Compound & Space group & Functional & Calculated optimally tuned hybrid-functional separation between the lowest direct gap and the fundamental gap [eV] \\
\hline
gittinsite (CaZrSi2O7) & - & an optimally tuned hybrid (PBE-based, with a spin-orbit correction) & 0.00 \\
Zn3BeS4 & R3m & an optimally tuned hybrid (PBE-based, with a spin-orbit correction) & 0.00 \\
Sn2(BF4)F3 & Pnma & an optimally tuned hybrid (PBE-based, with a spin-orbit correction) & 0.01 \\
BaIn2Te2S2 & Cccm & an optimally tuned hybrid (PBE-based, with a spin-orbit correction) & 0.25 \\
beta-Bi2Ti4O11 & - & an optimally tuned hybrid (PBE-based, with a spin-orbit correction) & 0.55 \\
BaSiN2 & Cmce & an optimally tuned hybrid (PBE-based, with a spin-orbit correction) & 0.16 \\
Ruddlesden–Popper Sr4Ti3O10 & - & an optimally tuned hybrid (PBE-based, with a spin-orbit correction) & 0.31 \\
CuSbS3 & R-3 & an optimally tuned hybrid (PBE-based, with a spin-orbit correction) & 0.05 \\